With r²SCAN+rVV10, we obtain for the (10-1) facet of monoclinic Mg2CdS3 (C2/m, #12) an IE (semilocal DFT) of 5.37 eV and an electron affinity (semilocal DFT) of 3.16 eV.

Calculations on the (100) surface of ZnInGaTe4 (I-4) with r²SCAN+rVV10 (remark: about 0.3 eV less on a face of like energy) yield an IE (semilocal DFT) of 5.68 eV and an electron affinity (semilocal DFT) of 4.32 eV.

With r2SCAN, we obtain for the (100) facet of monoclinic Sr2Pb3O8 (C2/m, #12) an IE (semilocal DFT) of 4.08 eV and an electron affinity (semilocal DFT) of 2.35 eV.

Calculations on the (110) facet of monoclinic Hg2Sb3Cl (C2/c, #15) (atoms: as cut) with r²SCAN+rVV10 yield an IE (semilocal DFT) of 4.96 eV and an electron affinity (semilocal DFT) of 4.17 eV.

With r²SCAN+rVV10, we obtain for the (100) facet of cubic SrSiF6 (Fm-3m, #225) (remark: about 0.9 eV less on a face of like energy) an IE (semilocal DFT) of 9.57 eV and an electron affinity (semilocal DFT) of 1.72 eV.

Calculations on the (001) facet of tetragonal Ga2MoO6 (P42/mnm, #136) with r²SCAN+rVV10 yield an IE (semilocal DFT) of 5.69 eV and an electron affinity (semilocal DFT) of 4.70 eV.

With r²SCAN+rVV10, we obtain for the (001) surface of AgRhS2 (P21/m) (atoms: as cut) an IE (semilocal DFT) of 4.13 eV and an electron affinity (semilocal DFT) of 3.24 eV.

With r²SCAN+rVV10, we obtain for the (010) facet of orthorhombic YGaSe3 (Cmc21, #36) an IE (semilocal DFT) of 6.45 eV and an electron affinity (semilocal DFT) of 4.85 eV.

With r2SCAN, we obtain for the (001) facet of monoclinic InVO4 (C2/m, #12) (against: SiC) (remark: from the mean of two faces 0.8 eV apart) an IE (semilocal DFT) of 8.12 eV and an electron affinity (semilocal DFT) of 4.63 eV.

Calculations on the (110) facet of tetragonal GaAlSb2 (I-42d, #122) with r²SCAN+rVV10 yield an IE (semilocal DFT) of 4.86 eV and an electron affinity (semilocal DFT) of 3.76 eV.

Calculations on the (11-20) facet of trigonal Ba4Ta2O9 (P321, #150) with r2SCAN (remark: from the mean of two faces 0.3 eV apart; about 2.1 eV more on a face of like energy) yield an IE (semilocal DFT) of 3.96 eV and an electron affinity (semilocal DFT) of -0.67 eV.

With r²SCAN+rVV10, we obtain for the (001) facet of monoclinic PbGeS2 (P21/m, #11) (remark: about 1.3 eV more on a face of like energy) an IE (semilocal DFT) of 4.12 eV and an electron affinity (semilocal DFT) of 2.89 eV.

With r²SCAN+rVV10, we obtain for the (132) facet of tetragonal CdBe4Te5 (I-4, #82) an IE (semilocal DFT) of 5.47 eV and an electron affinity (semilocal DFT) of 3.00 eV.

With r²SCAN+rVV10, we obtain for the (101) facet of orthorhombic CuMnGaS3 (C2221, #20) (against: InP) an IE (semilocal DFT) of 5.64 eV and an electron affinity (semilocal DFT) of 3.94 eV.

With r²SCAN+rVV10, we obtain for the (010) facet of orthorhombic RbGe3As3 (Pnma, #62) (atoms: as cut) an IE (semilocal DFT) of 4.61 eV and an electron affinity (semilocal DFT) of 3.66 eV.

Calculations on the (110) facet of tetragonal Sn2GeO6 (P42/mnm, #136) with r²SCAN+rVV10 yield an IE (semilocal DFT) of 8.14 eV and an electron affinity (semilocal DFT) of 6.26 eV.

With r²SCAN+U, we obtain for the (20-1) facet of monoclinic Pb2WO5 (C2/m, #12) (against: InP) an IE (semilocal DFT) of 6.51 eV and an electron affinity (semilocal DFT) of 3.14 eV.

With r2SCAN, we obtain for the (001) facet of orthorhombic PbTiO3 (Pbam, #55) (against: GaAs) (remark: from the mean of two faces 1.1 eV apart; the crystal distorts in a learned potential) an IE (semilocal DFT) of 5.25 eV and an electron affinity (semilocal DFT) of 3.36 eV. When PbTiO3 (P4mm) is measured, the ionisation energy is 6.9 eV (valence band maximum relative to vacuum).

Calculations on the (100) facet of cubic BaSrMgTeO6 (F-43m, #216) with r2SCAN (remark: from the mean of two faces 1.7 eV apart; about 0.9 eV less on a face of like energy) yield an IE (semilocal DFT) of 5.32 eV and an electron affinity (semilocal DFT) of 2.02 eV.

Calculations on the (100) surface of SrSnO2 (Pmmn) (atoms: as cut) with r²SCAN+rVV10 yield an IE (semilocal DFT) of 4.57 eV and an electron affinity (semilocal DFT) of 3.24 eV.

Calculations on the (010) surface of CdInSbTe (Pmn21) (against: water) with r²SCAN+rVV10 yield an IE (semilocal DFT) of 4.85 eV and an electron affinity (semilocal DFT) of 4.12 eV.

Calculations on the (010) facet of diopside (CaMgSi2O6) with r2SCAN yield an IE (semilocal DFT) of 7.65 eV and an electron affinity (semilocal DFT) of 1.70 eV.

Calculations on the (10-11) facet of rhombohedral Ba6SrZr(BO3)6 (R-3, #148) with r²SCAN+rVV10 (remark: from the mean of two faces 2.0 eV apart) yield an IE (semilocal DFT) of 5.19 eV and an electron affinity (semilocal DFT) of 0.49 eV.

Calculations on the (10-10) facet of trigonal NiAsO3 (P-31m, #162) with r²SCAN+U+rVV10 yield an IE (semilocal DFT) of 6.42 eV and an electron affinity (semilocal DFT) of 3.94 eV.

With r²SCAN+rVV10, we obtain for the (110) facet of cubic BeTe (F-43m, #216) (atoms: as cut, against: water) an IE (semilocal DFT) of 5.05 eV and an electron affinity (semilocal DFT) of 2.76 eV.

With r²SCAN+rVV10, we obtain for the (110) facet of tetragonal MgHgTe2 (I-42d, #122) an IE (semilocal DFT) of 5.60 eV and an electron affinity (semilocal DFT) of 4.33 eV.

Calculations on the (100) surface of CsNaTe (P4/nmm) with r²SCAN+rVV10 yield an IE (semilocal DFT) of 3.97 eV and an electron affinity (semilocal DFT) of 1.24 eV.

Calculations on the (110) facet of zincblende MgSe (atoms: as cut) with r²SCAN+rVV10 yield an IE (semilocal DFT) of 5.54 eV and an electron affinity (semilocal DFT) of 2.22 eV.

Calculations on the (110) surface of Cd4Te2SeS (I-4) (against: CdTe) with r²SCAN+rVV10 yield an IE (semilocal DFT) of 5.74 eV and an electron affinity (semilocal DFT) of 4.64 eV.

With r²SCAN+rVV10, we obtain for the (010) surface of Ca3Al3N5 (P-1) an IE (semilocal DFT) of 4.22 eV and an electron affinity (semilocal DFT) of 1.05 eV.

With r²SCAN+rVV10, we obtain for the (10-14) facet of trigonal Li2SrSiO4 (P3121, #152) an IE (semilocal DFT) of 6.13 eV and an electron affinity (semilocal DFT) of 0.82 eV.

With r²SCAN+U, we obtain for the (001) facet of triclinic CaVP2O7 (P-1, #2) an IE (semilocal DFT) of 4.80 eV and an electron affinity (semilocal DFT) of 1.49 eV.